With MS2, we obtain for L12 Nb3Si a density of states within about 0.2 eV of the Fermi level of 0.977 states/eV per atom and a mean Fermi velocity of 3.384 10⁵ m/s.
Calculations on OsFe3B4 (Pm) (+2% biaxial strain in the (001) plane) with PBE yield a density of states within about 0.2 eV of the Fermi level of 0.779 states/eV per atom, a spin polarisation near the Fermi level of -56.70 %, a largest spin moment on one atom of 1.714 μB, an energy relative to the unstrained cell of 8.122 meV/atom and a mean in-plane stress, positive in tension of 7.447 GPa.
Calculations on ordered Si0.5Ge0.25Sn0.25 (P3m1, No. 156) with LDA (remark: doubtful: the k-mesh, or the interpolation on it, may be too coarse) yield a density of states within about 0.2 eV of the Fermi level of 0.076 states/eV per atom.
With PBEsol, we obtain for Cd3Zn3C2Te2 (Cmm2, No. 35) a density of states within about 0.2 eV of the Fermi level of 0.236 states/eV per atom.
With revTPSS, we obtain for Ca3BaO (Pm-3m) a density of states within about 0.2 eV of the Fermi level of 0.659 states/eV per atom.
Calculations on Zr3Ga2 (P4/mbm) (+3% shear strain between [100] and [001]) with r2SCAN yield a density of states within about 0.2 eV of the Fermi level of 1.049 states/eV per atom, an energy relative to the unstrained cell of 5.055 meV/atom and a shear stress of 2.725 GPa.
Calculations on RhCu (Cmmm) (at 12 GPa) with PBEsol yield a density of states within about 0.2 eV of the Fermi level of 1.196 states/eV per atom and a mean Fermi velocity of 3.611 10⁵ m/s.
With r2SCAN, we obtain for K2ZrWO6 (P4/mmm, No. 123) (shear strain of +1.5% between the [110] and [001] directions) a density of states within about 0.2 eV of the Fermi level of 0.088 states/eV per atom, an energy relative to the unstrained cell of 0.761 meV/atom and a shear stress of 1.211 GPa.
Calculations on LiErTa (P63/mmc, No. 194) with r2SCAN yield a density of states within about 0.2 eV of the Fermi level of 1.634 states/eV per atom, a spin polarisation near the Fermi level of -29.65 % and a largest spin moment on one atom of 2.921 μB.
With r2SCAN, we obtain for TaTiCN (P4/mmm, No. 123) (shear strain of +1.8% between the [001] and [100] directions) a density of states within about 0.2 eV of the Fermi level of 0.334 states/eV per atom, a mean Fermi velocity of 8.316 10⁵ m/s, an energy relative to the unstrained cell of 1.785 meV/atom and a shear stress of 3.114 GPa.
With r2SCAN, we obtain for PtLiSi (F-43m) (+3% biaxial strain in the (001) plane) a density of states within about 0.2 eV of the Fermi level of 0.427 states/eV per atom, a mean Fermi velocity of 8.520 10⁵ m/s, an energy relative to the unstrained cell of 9.489 meV/atom and a mean in-plane stress, positive in tension of 3.509 GPa.
Calculations on TaRuN2 (P-6m2, No. 187) with PBE yield a density of states within about 0.2 eV of the Fermi level of 0.900 states/eV per atom and a mean Fermi velocity of 2.576 10⁵ m/s.
Calculations on VCrH (Cm, No. 8) with LDA yield a density of states within about 0.2 eV of the Fermi level of 0.624 states/eV per atom and a mean Fermi velocity of 2.792 10⁵ m/s.
With PBEsol, we obtain for Fe6GaSn (P4/mmm, No. 123) (shear strain of +2.25% between the [100] and [001] directions) a density of states within about 0.2 eV of the Fermi level of 0.537 states/eV per atom, a spin polarisation near the Fermi level of -66.65 %, a largest spin moment on one atom of 2.320 μB, an energy relative to the unstrained cell of 2.460 meV/atom and a shear stress of 2.828 GPa.
With WC, we obtain for palladium monosilicide (PdSi) (Pm-3m, No. 221) (at 1.5 gigapascals) a density of states within about 0.2 eV of the Fermi level of 0.333 states/eV per atom and a mean Fermi velocity of 9.415 10⁵ m/s.
Calculations on Nb2MoSi6 (C222, No. 21) (-1.5% (001) biaxial strain) with r2SCAN yield a density of states within about 0.2 eV of the Fermi level of 0.333 states/eV per atom, an energy relative to the unstrained cell of 8.585 meV/atom and a mean in-plane stress, positive in tension of -6.416 GPa.